- Ti2CuAl [Cmmm]: PET-OMat-S (machine-learned potential) mean atomic volume 15.3 Å³/atom
- Mo2GeSi3 [Amm2]: MACE-MPA-0 (machine-learned potential) ΔEf -0.40 eV per atom
- CoPdSi2Ge2 [R-3m]: PBEsol computed electronic band gap 0.00 eV
- GdFe5 [P6/mmm]: WC density of states within about 0.2 eV of the Fermi energy 0.939 states/eV per atom, spin polarization near the Fermi level -0.63 %
- Ba2GaTaO6 [P4/mmm], +1.2% biaxial strain in the (100) plane: r²SCAN (remark: without LO-TO splitting) maximum zone-center phonon frequency (no LO-TO splitting) 685 cm-1
- Ba2TiSnO6 [P4/mmm]: WC (remark: doubtful) electron effective mass m* 0.66 m₀
- Ga2AsBi [P-4m2], at 1.5 GPa: r²SCAN unit-cell parameter a 5.242 angstrom, lattice parameter c 3.217 angstrom, ρ 7.953 g cm⁻³, average nearest-neighbor distance ⟨dNN⟩ 2.710 angstrom, shortest bond length from Bi to its first coordination sphere 2.873 angstrom, d_max from Bi to its first coordination shell 3.321 angstrom
- HfSiSe [P4/nmm]: r²SCAN (remark: doubtful) C44 93.87 GPa, νH 0.232, polycrystalline longitudinal sound velocity 4.868 km/s, vt (polycrystal) 2.875 km/s, θD from the mean sound velocity 361.5 K
- α-Pa: PET-OMat-S (machine-learned potential) bulk modulus B0 85 GPa [measured: bulk modulus = 118 GPa (Pa-I, body-centered tetragonal, 298 K, isothermal, Birch-Murnaghan fit, high-pressure X-ray diffraction)]
- NaMnO2 [P-1], ε_[001] = -0.5%, uniaxial: r²SCAN net magnetization 0.00 μB per atom
- Sn5S3Se7 [P3m1], biaxially strained by +3% in the (0001) plane: SevenNet-0+D3(BJ) (machine-learned potential) (remark: doubtful: it relaxed to a cell whose proportions differ from the given one's by over 8%) mean atomic volume 24.5 Å³/atom
- KBaI3 [R-3]: PET-OMat-S+D3(BJ) (machine-learned potential) ΔEf -1.92 eV per atom
- ZrRuPtSi2 [I-4m2]: PBE ρ 9.329 g cm⁻³, average nearest-neighbor distance ⟨dNN⟩ 2.491 angstrom, unit-cell parameter a 3.975 angstrom, lattice parameter c 9.992 angstrom, mean Pt-site bond distance (CN = 4) 2.399 angstrom
- ScTaO4 [P-4m2], cell parameters taken from LuTaO4: GW (G0W0@PBE) computed electronic band gap 3.99 eV
- CdZnS2 [P-4m2], on the lattice of CdZnSe2: Stillinger-Weber (force field) VRH shear modulus G 36.22 GPa, Young's modulus (Voigt–Reuss–Hill average) 88.32 GPa, C11 106.9 GPa, C12 20.17 GPa, C13 32.43 GPa, C33 88.47 GPa
- Ga3AlN4 [P3m1]: HSEsol computed electronic band gap 3.57 eV [measured: Al0.25Ga0.75N (alloy): optical gap = 4.2 eV (film, nanostructure, 10 K, approximate absorption edge, waveguide layer in GaN quantum dot heterostructure, photoluminescence excitation)]